Computed values

ωB97X-D3(BJ) predicts that the gas-phase ligand exchange ZrH2Cl2 + SiH4 → ZrH3Cl + SiH3Cl has a Zr-H distance (new bond in the first product) of 1.84 Å, a Zr-H Mayer bond order (new bond in the first product) of 0.96, a Hirshfeld charge on the Zr in the first product of 0.70 e, a Si-Cl distance (new bond in the second product) of 2.05 Å, a Si-Cl Mayer bond order (new bond in the second product) of 1.13 and a Hirshfeld charge on the Si in the second product of 0.34 e.
G0W0@ωB97X-D3(BJ)//ωB97X-D3(BJ) gives gaseous tBuCOOH (name: pivalic acid) a binding energy of occupied level 7 (counted from the highest, with levels of like energy grouped) of 15.0 eV, a binding energy of occupied level 8 (counted from the highest, with levels of like energy grouped) of 15.1 eV, a binding energy of occupied level 9 (counted from the highest, with levels of like energy grouped) of 16.0 eV, a binding energy of occupied level 10 (counted from the highest, with levels of like energy grouped) of 16.8 eV and a binding energy of occupied level 11 (counted from the highest, with levels of like energy grouped) of 18.8 eV.
HSE06 predicts that a nearest-neighbor Sn_Ga–Mn_Ga pair in GaN (ground-state configuration in each charge state) (remark: not checked against measurements) has a transition level above valence band (+1/0) of 1.25 eV, a pressure coefficient of the transition level's height above the valence band (+1/0) of 15 meV/GPa and a pressure coefficient of the transition level's depth below the conduction band (+1/0) of 23 meV/GPa.
ωB97M-V//ωB97X-D3(BJ) predicts that the gas-phase dissociation SbCl2(NEt2)⁻ → SbCl(NEt2)⁻ + Cl (remark: not checked against measurements) has a dissociation energy at 0 K of 3.42 eV.